Simulation summary

[the study of doping limits (r2SCAN, against HSE06's band edges)] potassium hexabromostannate (P21/c, monoclinic): depth of the n-type pinning level below the bottom of the conduction band = -0.16 eV